Calculations on Ga on Mg's site in MgO (space group Fm-3m) (net spin 0 μB at charge +1 and 1 μB at charge 0) with HISS (remark: one charge is never the lowest (negative U); from an extrapolated curve; such values missed their lab check) yield a relaxation energy (charge 0, from the geometry of charge +1) of 1.86 eV and a Huang Rhys factor (charge 0, from the geometry of charge +1) of 26.
With DFT-r2SCAN, we obtain for an O atom (bonded to 2 In and 2 Zn; 3.36 Å from the defect) (the higher in shift of 2 such) at an O vacancy (charge +2; the missing O was bonded to 2 In and 2 Zn; nearest metals Zn at 2.3 Å, Zn at 2.3 Å, In at 2.7 Å, In at 3.0 Å and Zn at 3.0 Å) in amorphous indium zinc oxide with an atomic In:Zn ratio of 1:2 (remark: not checked against measurements; a learned potential made the glass; without the cell's charged background, about 0.2 eV higher per unit of positive charge; with the core hole its sign may differ) an initial-state O 1s binding-energy shift (relative to its element's mean in the defect-free film) of 0.18 eV and an initial-state O 1s binding-energy shift (relative to the same atom without the defect) of 0.03 eV.
Calculations on chromium on the silicon sublattice at the C-core 90° Shockley partial dislocation in C1 Si1 (space group F-43m, #216) (Burgers vector 1/6⟨112⟩, line along ⟨110⟩, glide plane (111), core structure: glide set, with the double-period reconstruction, one defect per 12.3 Å of line) with DFT-r2SCAN (remark: this method missed its lab check in Si) yield a binding energy to the dislocation (positive if they attract, Fermi level 0.52 eV above the valence band) of 0.69 eV and a binding energy to the dislocation (positive if they attract, Fermi level 1.72 eV above the valence band) of 0.80 eV.
Calculations on a bilayer of MoSSe (S-Mo-Se from the bottom) on MoSSe (Se-Mo-S from the bottom) sliding from AbA BcB to AbA CaC stacking (compressive normal stress of 8 GPa across the layers, letters run bottom to top, capital letters denote anions) with rev-vdW-DF2 (remark: not checked against measurements) yield a lattice constant (fixed at the lone layer's) of 3.228 Å, a change in the electrostatic potential step (vacuum above minus below) of 316.3 mV, a switchable 2D polarization (half the magnitude of the change in the vertical dipole per area) of 1.400 pC/m, a 2D elastic constant C11 of one layer of 126.2 N/m and a 2D elastic constant C12 of one layer of 28.2 N/m.
With HSE06 on r2SCAN geometries, we obtain for an O atom (bonded to 3 Ga at 1.84 to 1.92 Å) in amorphous Ga2O3 (defect-free, quenched sample 6) (remark: such values missed their lab check; a learned potential made the glass) a quadrupole coupling C_Q of ¹⁷O of 5.44 MHz.
With r2SCAN+rVV10, we obtain for Si-doped layered hexagonal Al<sub>0.75</sub>Sc<sub>0.25</sub>N with charge-compensating cation vacancies (Si on 6.25%, vacancies on 2.08% of cation sites), layers held flat (wz (0001) in-plane lattice, ε<sub>∥</sub> = -1%, 1 SQS, Al<sub>32</sub>Sc<sub>12</sub>Si<sub>3</sub>N<sub>48</sub>) (remark: not checked against measurements) an energy relative to the wurtzite film of 348.5 meV per formula unit.
With r2SCAN+rVV10, we obtain for the reaction O-H* + SiMeCl3 → O-SiMeCl2* + HCl (first ligand exchange) on hydroxylated α-Al<sub>2</sub>O<sub>3</sub>(0001), with 15.3 bridging OH per nm² (computational cell spanning 1.37 nm^2) a length of the new Si-O bond in the product of 1.59 Å.
Calculations on a Ga atom (neighbours O at 1.82, 1.87 and 1.89 Å; H at 1.59 Å; nearest metal Zn at 2.95 Å; 1.59 Å from the defect) at an O vacancy holding one H (charge +1; as H on metal; the missing O was bonded to 2 Ga and 1 Zn; nearest metals Ga at 1.9 Å, Zn at 2.0 Å, Ga at 2.5 Å, Ga at 2.5 Å and Zn at 3.5 Å) in amorphous Ga-Zn oxide (Ga:Zn = 2:1) with r2SCAN ΔSCF (remark: not checked against measurements; a learned potential made the glass; includes a lasting rearrangement of the glass; without the cell's charged background, about 0.2 eV higher per unit of positive charge) yield a core-level Ga 2p binding-energy shift (relative to its element's mean in the defect-free film) of 0.33 eV.
Calculations on a shorted FeCAP made of (001)-oriented Pca21 HfO<sub>2</sub> and Al(111) electrodes (single-domain slab with 8 cation planes, fcc aluminum strained to fit it, atomically abrupt interfaces, polarization measured from the cubic fluorite structure) with PBEsol in Quantum ESPRESSO on r2SCAN+rVV10 geometries (remark: not checked against measurements; the electrode is strained by up to 7.3%) yield an out-of-plane electric field in the film (negative if it opposes the polarization) of 1.0 MV/cm.
With harmonic transition-state theory on r2SCAN+rVV10//rev-vdW-DF2, we obtain for the reaction Ru(cod)(CO)3* + O* → Ru(CO)3* + cyclo[CH(O)CH2CH2CHCHCH2CH2CH]* on Ru(0001) precovered with 7.5 O per nm² (1.59 nm² cell, cod: 1,5-cyclooctadiene) (remark: the same calculation in rev-vdW-DF2 missed its lab check on clean surfaces' barriers; a ligand is bound by another atom than usual; the barrier may be far too high, as the path may not begin at the reactant's lowest pose; the path's real top is probably higher; only an estimate, as no saddle converged; may be too fast, as any rise to the separated fragments isn't counted) a log10 of the forward rate constant in s⁻¹ (200 °C, per site at unit coverages) of -26.0, a log10 of the forward rate constant in s⁻¹ (300 °C, per site at unit coverages) of -18.6 and a log10 of the forward rate constant in s⁻¹ (400 °C, per site at unit coverages) of -13.5.
Calculations on the second transition state in the aqueous cleavage of the Ga-O bond of Ga(OH)F(H2O)-OGa(OH)2(H2O) (a cluster model of Ga2O3) by H3PO4 (3 further explicit waters, etchant at 1 mol/L, a path on which the metal first binds the new group; at this point: Ga-O breaks) with ωB97M-V/SMD//B3LYP-D4 yield a Ga-O Wiberg bond order (bond to the leaving group) of 0.08.
With rev-vdW-DF2, we obtain for an ordered monolayer of the thiol C6H6S (R-SH → RS* + ½ H2, R = phenyl) on bare Al(111) (4.15 molecules per nm², 2 per cell) (remark: this kind of calculation missed its lab check; such tilts were far too large) a mean tilt of the tails from the surface normal of 35 degrees.
With HSE06 on r2SCAN geometries, we obtain for an H atom (neighbours Ga at 1.59 Å (which has 4 O); nearest O at 2.53 and 2.57 Å) at an O vacancy with one H 2.3 Å away (charge 0; as H on metal; the missing O was bonded to 3 Ga; the metals nearest to the vacant site are Ga at 1.6 Å, Ga at 1.7 Å, Ga at 1.9 Å, Zn at 3.2 Å and Ga at 3.3 Å) in amorphous gallium zinc oxide with an atomic Ga:Zn ratio of 5:1 (remark: not checked against measurements; a learned potential made the glass; this form is never the stable one in HSE06) an isotropic ¹H hyperfine coupling of 12.4 MHz, a principal ¹H hyperfine value (smallest in size) of 10.0 MHz, a principal ¹H hyperfine value (middle in size) of 10.1 MHz and a principal ¹H hyperfine value (largest in size) of 17.0 MHz.
With RPBE on r2SCAN geometries, we obtain for interstitial Mo (Mo<sub>i</sub>) diffusion in Si2 Zr1 (space group Cmcm, #63) (c < a < b setting) (remark: not checked against measurements) a migration barrier (within the (010) plane) of 3.03 eV, a upper bound on the migration barrier (in all three dimensions) of 5.28 eV and a solution energy at the highest saddle (against bulk Mo) of 4.37 eV.
Calculations on B replacing Sb in Bi1 Sb1 Te3 (space group P2/m, #10) (alloy with ordered site occupancies, growth conditions best suited to forming the defect, μ_B − μ_B(elemental) = 0 eV, μ_Sb − μ_Sb(elemental) = -0.33 eV) with r2SCAN+rVV10 with HSE06 band edges (remark: an unsure finite-size correction; a lower state may be missing; not checked against measurements) yield a formation energy with Fermi level at valence band top (charge -2) of 3.06 eV.
With r2SCAN+rVV10, we obtain for one Co atom adsorbed on two Ni monolayers grown pseudomorphically on Cu(100) (remark: not checked against measurements; the added element's arrangement is assumed) a hopping diffusion barrier in the easiest direction of 0.773 eV and a barrier for exchange with a surface atom of 0.963 eV.